Simulation summary

With hybrid DFT (HSE06), we obtain for Ba2O7Ta2 in Imma, no. 74 a formation energy of -3.08 eV per atom.

Calculations on MgN2Ti3 in P63/mmc, no. 194 with DFT (r2SCAN) yield a density of 4.198 g/cm³, a mean distance to the nearest neighbour of 2.226 Å, a lattice constant a of 3.054 Å, a lattice constant c of 19.19 Å and a mean distance from the Mg site to its 12 nearest neighbours of 3.070 Å.

With MACE-MPA-0 (machine-learned potential), we obtain for CaLi2O4Ti in I-42m, no. 121 an elastic constant C44 of 39.48 GPa, a Poisson's ratio (Hill average) of 0.337, a longitudinal speed of sound in a polycrystal of 5.941 km/s, a transverse speed of sound in a polycrystal of 2.947 km/s and an elastic Debye temperature of 433.4 K.

With DFT (LDA), we obtain for GaHfRhRu in F-43m, no. 216 a Poisson's ratio (Hill average) of 0.301, a longitudinal speed of sound in a polycrystal of 5.402 km/s, a transverse speed of sound in a polycrystal of 2.881 km/s and an elastic Debye temperature of 392.4 K.

With DFT (r2SCAN), we obtain for Ta2Se3 in P21/m (-1.2% biaxial strain in the (100) plane) a density of states within about 0.2 eV of the Fermi level of 0.371 states/eV per atom, an energy relative to the unstrained cell of 2.989 meV/atom and a mean in-plane stress, positive in tension of -2.133 GPa.

With hybrid DFT (HSE06), we obtain for LaLiSTe in R-3m, no. 166 a theoretical smallest direct gap of 3.319 eV.

Calculations on Pd2AuCu in P4/mmm with DFT (r2SCAN) yield a resistivity times mean free path, ρλ (in the basal plane) of 8.311 10⁻¹⁶ Ω m² and a resistivity times mean free path, ρλ (along c) of 12.83 10⁻¹⁶ Ω m².

With MACE-MPA-0+D3(BJ) (machine-learned potential), we obtain for AsIn3S3 in Cm, no. 8 (uniaxial strain ε = +3% along [001]) a volume of 27.8 Å³ per atom.

With MACE-MPA-0 (machine-learned potential), we obtain for TiWZn4 in F-43m, no. 216 a longitudinal speed of sound in a polycrystal of 5.415 km/s, a transverse speed of sound in a polycrystal of 2.857 km/s and an elastic Debye temperature of 392.8 K.

With r²SCAN+D3(BJ), we obtain for Al3Ga4NSb6 in R3m, no. 160 a density of states within about 0.4 eV of the Fermi level of 0.078 states/eV per atom.

With MACE-MPA-0 (machine-learned potential), we obtain for AgInPdPt in Pmmm, no. 47 (remark: without LO-TO splitting) a highest zone-center phonon of 164 cm⁻¹.

Calculations on Al3CuRu2 in P4/mmm, no. 123 with hybrid DFT (HSE06) yield an elastic constant C33 of 323.0 GPa, an elastic constant C44 of 104.7 GPa, a Poisson's ratio (Hill average) of 0.246, a longitudinal speed of sound in a polycrystal of 6.693 km/s, a transverse speed of sound in a polycrystal of 3.886 km/s and an elastic Debye temperature of 543.3 K.

With HSE06+BSE, we obtain for chalcopyrite N2SiZn (+2.4% biaxial strain parallel to (001), zero out-of-plane strain) a refractive index at 589 nm with excitons of 2.334. In experiments on N2SiZn (Pna21), the refractive index is 2.179 (film, at 676.4 nm, in the basal plane, TE min guided mode, assumed to be n_x).

Calculations on ZrTaO4F in P2221 with DFT (LDA) (remark: doubtful: it includes the strain energy of another functional's geometry) yield a formation energy of -3.51 eV per atom.

Calculations on zincblende InSb in F-43m, no. 216 (+3% isotropic strain within the (111) plane) with TPSS yield an energy relative to the unstrained cell of 13.89 meV/atom and a mean in-plane stress, positive in tension of 2.220 GPa.

With PBEsol+DMFT, we obtain for MnS in I-4m2, no. 119 a theoretical band gap of 2.85 eV.

With DFT (r2SCAN), we obtain for Ba8OP4S in C2/m, no. 12 (remark: doubtful: the cell and its end members may not have kept one structure) an energy of mixing from Ba4P2O and Ba4P2S in the Cmce structure of 6.843 meV/atom.

With DFT-PBEsol, we obtain for AgBS2 in I-42d an elastic constant C13 of 88.36 GPa, an elastic constant C33 of 116.0 GPa, an elastic constant C44 of 14.99 GPa, a Poisson's ratio (Hill average) of 0.394, a longitudinal speed of sound in a polycrystal of 5.329 km/s and a transverse speed of sound in a polycrystal of 2.227 km/s.

With DFT (r2SCAN), we obtain for Al4As3GaSb2 in R3m, no. 160 a formation energy of -0.42 eV per atom.

Calculations on AuCd-type MoPt (-0.8% isotropic strain within the (010) plane) with SevenNet-l3i5 (machine-learned potential) (remark: without LO-TO splitting) yield a highest zone-center phonon of 196 cm⁻¹.

With DFT-PBEsol, we obtain for ordered Ga0.5Al0.5P in R3m, no. 160 a volume of 20.5 Å³ per atom.

With DFT-PBEsol, we obtain for BiLi2O6Ta in R3, no. 146 a volume of 11.0 Å³ per atom.

With DFT-PBEsol, we obtain for Al3Ca2Pd in R-3m, no. 166 a density of states within about 0.2 eV of the Fermi level of 0.492 states/eV per atom, a shear modulus (Hill average) of 48.19 GPa, a Young's modulus (Hill average) of 118.3 GPa, an elastic constant C11 of 133.9 GPa, an elastic constant C12 of 40.69 GPa and an elastic constant C13 of 38.61 GPa.

With DFT (LDA), we obtain for BInSb2 in P-4m2, no. 115 (uniaxial strain ε = -0.8% along [001]) a theoretical band gap of 0.00 eV.